wurtzite ZnO (P63mc), Ag on Zn's site next to N on O's site, charge +1, spin 1/2, about Cs symmetry, nucleus: Zn with 4 O at 1.92 to 2.10 Å, 2.83 Å from the atom with the most spin, mean of 2 alike by DD-PBE0 on HSE06 geometries (remark: this charge is never the stable one; the ground state is unsure; the isotropic part lacks core polarization) -> isotropic hyperfine coupling constant of ⁶⁷Zn 10.0 MHz, ⁶⁷Zn anisotropic hyperfine constant b (A∥ = a + 2b) 2.08 MHz